Within r2SCAN molecular dynamics, the recoil ejection of SiHF2 from the surface of (111) face of silicon with every top atom singly terminated by hydrogen and a subsequent HF loading of 1.7 nm⁻² (1.15 nm² cell, 0 K, one simulation of a 4.473 eV kick along the outward normal to the whole SiHF2 unit, which is anchored by 1 Si-Si bond and whose Si sits 0.65 Å below the top atom) is found to have a height gain of the SiHF2 after 14.8 fs of 0.510 angstrom, a height gain of the SiHF2 after 31.3 fs of 1.02 angstrom, a height gain of the SiHF2 after 50.8 fs of 1.51 angstrom, a height gain of the SiHF2 after 77.8 fs of 2.02 angstrom and a height gain of the SiHF2 after 115.3 fs of 2.5 angstrom.